Simulation summary

SOGGA predicts that the point defect Be(Si) (site 2 of 2) in silicon dioxide (SiO₂) (Ibam, no. 72) (1 in 12) has a net spin magnetisation per cell of 1.999 μB and a maximum site-projected spin moment of 0.495 μB.
HSE06 hybrid DFT gives GaAl2B2N5 (Imm2) an E_form of -0.96 eV/atom.
HSE06 hybrid DFT gives a (1 1 0)-oriented surface of Co₄Zn (I4/m, no. 87) (11.8 Å film) (remark: doubtful: it includes the strain energy of another functional's geometry) a surface energy of 1.82 J m-2.
PET-OMat-S (machine-learned potential) predicts that Sc3RhCo2Ge3 (Amm2) has a K0 of 133 GPa.
PBEsol+D3(BJ) gives ordered Mg₀.₇₅Cd₀.₂₅S (P4̄3m, no. 215) a θD^el of 278.8 K.
r2SCAN+SOC predicts that a (1 0 0)-oriented surface of cadmium(II) telluride (CdTe) (Pmmn, no. 59) (11.5 Å film) has a computed Eg of 1.62 eV. Measurements on bulk CdTe (phase not stated) find a band gap of 1.5 eV (bulk crystal).
vdW-DF-cx gives a thin (001)-oriented layer of CuNi (about 8 Å thick ({10-11} on the underlying hexagonal axes), with Co for the outermost Cu) an electronic DOS in a window of about ±0.2 eV centered on the Fermi energy of 1.467 states/eV per atom, a spin polarization ratio near the Fermi energy of -76.86 % and a maximum site-projected spin moment of 1.791 μB.
DFT (PBEsol) predicts that Fe₄NiPt (Pmmm, no. 47) has an a of 2.621 Å, a unit cell dimension b of 3.407 Å, a c-axis length of 8.042 Å, a calculated density of 11.04 g/cm³, a nearest-neighbor distance averaged over all atoms of 2.517 Å and a shortest interatomic contact of 2.496 Å.
HSE06 hybrid DFT predicts that a (1 0 1)-oriented surface of B₂C₂Sr (I4/mcm, no. 140) (8.9 Å film) has a surface energy of 1.27 J m-2.
HSE06 hybrid DFT predicts that the point defect Ga(Si) in a sheet of silicon(IV) sulfide (SiS₂) (4.17% Ga) has a computed widest band gap in the vicinity of the Fermi level of 1.935 eV, a net spin magnetisation per cell of 1 μB and a maximum site-projected spin moment of 0.155 μB.
BEEF-vdW predicts that the point defect S(O) (4-fold site) in BaFO₂ (R3m, no. 160) (1 in 16) has an electronic DOS in a window of about ±0.4 eV centered on the Fermi energy of 0.666 states/eV per atom.
DFT (PBEsol) gives I substituting for Se (site 3 of 4) in a sheet of PtSSe (1 in 12) an energy of substitution of 0.91 eV.